First-principles data

CsAgSnCl₆ (P312)
functional: GW (G0W0@HSE06)
calculated minimum vertical band gap: 4.920 eV

TaRu₅Al₄ (P4/mmm)
functional: r2SCAN
density of states N(E) averaged over approximately EF ± 0.2 eV: 0.557 states/eV per atom

MgVO₃ (Cmcm), +1.6% biaxial strain in the (100) plane, other dimensions held
functional: r2SCAN
magnetic moment: 0.20 μB per atom

BiNbO₄ (Cmc2₁), +2.25% uniaxial strain along [010]
functional: r2SCAN
strain energy: 2.331 meV per atom
uniaxial stress (+ tensile, − compressive): 2.325 GPa

Ca₂PtZn (Amm2)
functional: r2SCAN+SOC
enthalpy of formation: -0.67 eV per atom

Ca₂Sn₂SbP (P4mm)
functional: PET-MAD-S 1.6 (machine-learned potential)
Voigt–Reuss–Hill shear modulus: 22.93 GPa
Young's modulus (Voigt–Reuss–Hill average): 58.08 GPa
elastic constant C11: 72.97 GPa
elastic constant C12: 47.10 GPa
elastic constant C13: 14.02 GPa
elastic constant C33: 80.11 GPa

GeIBr₂ (C2/m)
functional: PET-OMat-S+D3(BJ) (machine-learned potential)
Voigt–Reuss–Hill shear modulus: 4.06 GPa
Young's modulus (Voigt–Reuss–Hill average): 10.18 GPa
Voigt-Reuss-Hill Poisson ratio ν_VRH: 0.252

ScHfZn₄ (P4/mmm)
functional: r2SCAN
enthalpy of formation: -0.22 eV per atom

CaTiO₃ (R3̄)
functional: r2SCAN
unit-cell parameter a: 5.285 angstrom
length of lattice vector c: 15.01 angstrom
calculated density: 3.731 g cm⁻³
avg. NN distance rNN: 1.960 angstrom
mean bond length at the Ca site for 6-fold coordination: 2.348 angstrom
measured: CaTiO3 (perovskite, Pnma): density 3.98 g/cm³

CaInSnH (P3m1)
functional: PBEsol
enthalpy of formation: -0.32 eV per atom

Ga3P2As (P3m1), on the lattice of Al3P2As
functional: HSE12
calculated band gap: 2.34 eV

MgSiP2O8 (C2/m)
functional: MGGAC
electron band mass: 0.47 mₑ